[r2SCAN with half a core hole] a-InGaZnO4 obtained at a quenching rate of 3 K ps⁻¹, O atom (neighbours Ga at 1.81 Å (which has 4 O), Ga at 1.89 Å (4 O), In at 2.15 Å (6 O)), pristine, quenched model 5, 1 eV broadening, energies calibrated against the measured ZnO peak (remark: not checked against measurements; a learned potential made the glass): X-ray absorption cross-section σ at O K-edge peak 1 of 3 = 1.00 Mb, σ_peak (O K-edge, 2nd of 3 peaks) = 1.17 Mb, O K-edge absorption cross section at the 3rd of 3 peaks = 0.76 Mb
[r2SCAN with a full core hole] indium gallium oxide (amorphous, 1 In per 5 Ga), O atom (neighbours Ga at 1.78 Å (which has 4 O), Ga at 1.86 Å (5 O); 2.41 Å from the defect) at an O vacancy (charge +2; the missing O was bonded to 3 Ga; nearest metals Ga at 1.9 Å, Ga at 2.2 Å, Ga at 2.8 Å, Ga at 3.0 Å and Ga at 3.3 Å), 1 eV broadening applied, energy calibrant: measured ZnO peak (remark: not checked against measurements; a learned potential made the glass; includes a lasting rearrangement of the glass): X-ray absorption cross-section σ at O K-edge peak 1 of 4 = 1.06 Mb, σ_peak (O K-edge, 2nd of 4 peaks) = 1.01 Mb, O K-edge absorption cross section at the 3rd of 4 peaks = 0.46 Mb, σ_peak (O K-edge, peak 4 of 4) = 0.37 Mb